DFT results

Calculations on the reaction HF* → F* + H* on Mo(110) precovered with 10.7 F per nm² (1.12 nm² cell) with rev-vdW-DF2 (remark: this method missed its lab check on clean surfaces' barriers; the layer rearranges into a higher form than its reference, and a lower one may exist; the layer has a lower arrangement that the search missed) yield a reverse activation barrier from the separately adsorbed products of 1.63 eV.